DFT results

r²SCAN + Kubo-Greenwood on PBEsol geometries gives S randomly substituted for Si in CoSi₂ (Fm-3m, #225) (c = 2.9/100 per lattice site, or 4% relative to Si sites only, static ions, directional average) (remark: the extrapolation to zero broadening is over 20% unsure) a residual resistivity of 9.7 μΩ cm and a residual resistivity per defect concentration of 3.3 μΩ cm per % of sites.

LDA + Kubo-Greenwood on PBEsol geometries predicts that Cl randomly substituted for Si in NiSi₂ (Fm-3m, #225) (c = 5.8/100 per lattice site, or 9% relative to Si sites only, static ions, directional average) (remark: many defects may have changed form on relaxing) has a residual resistivity of 115 μΩ cm and a residual resistivity per defect concentration of 20 μΩ cm per % of sites.

PBEsol + Kubo-Greenwood predicts that S randomly substituted for Al in CuAl₂ (I4/mcm, #140) (c = 2.9/100 per lattice site, or 4% relative to Al sites only, static ions, directional average) (remark: many defects may have changed form on relaxing) has a residual resistivity of 23.9 μΩ cm and a residual resistivity per defect concentration of 8.4 μΩ cm per % of sites.

LDA + Kubo-Greenwood on PBEsol geometries gives Mg randomly substituted for Al in Al₃Sc (Pm-3m, #221) (c = 2.9/100 per lattice site, or 4% relative to Al sites only, static ions, directional average) (remark: the extrapolation to zero broadening is over 20% unsure) a residual resistivity of 4.0 μΩ cm and a residual resistivity per defect concentration of 1.4 μΩ cm per % of sites.

LDA + Kubo-Greenwood on PBEsol geometries predicts that V randomly substituted for Mo in Mo (Im-3m, #229) (mean over directions with stationary atoms, 25.0 defects for every 100 sites of the host lattice) has a residual resistivity of 5.1 μΩ cm and a residual resistivity per defect concentration of 0.20 μΩ cm per % of sites.

LDA + Kubo-Greenwood on PBEsol geometries gives F randomly substituted for W in W (Im-3m, #229) (mean over directions with stationary atoms, 3.0 defects for every 100 sites of the host lattice) (remark: spin-orbit coupling, which is left out, would probably raise it; many defects may have changed form on relaxing) a residual resistivity of 38.3 μΩ cm and a residual resistivity per defect concentration of 13 μΩ cm per % of sites.

r²SCAN + Kubo-Greenwood on PBEsol geometries gives Si randomly substituted for Al in RuAl (Pm-3m, #221) (c = 6.1/100 per lattice site, or 12% relative to Al sites only, static ions, directional average) a residual resistivity of 2.9 μΩ cm and a residual resistivity per defect concentration of 0.47 μΩ cm per % of sites.

LDA + Kubo-Greenwood on PBEsol geometries gives Mo randomly substituted for Rh in Rh (Fm-3m, #225) (mean over directions with stationary atoms, 5.8 defects for every 100 sites of the host lattice) a residual resistivity of 11.8 μΩ cm and a residual resistivity per defect concentration of 2.0 μΩ cm per % of sites.

r²SCAN + Kubo-Greenwood on PBEsol geometries gives Zr randomly substituted for Al in NiAl (Pm-3m, #221) (c = 11.8/100 per lattice site, or 24% relative to Al sites only, static ions, directional average) a residual resistivity of 91.7 μΩ cm and a residual resistivity per defect concentration of 7.8 μΩ cm per % of sites.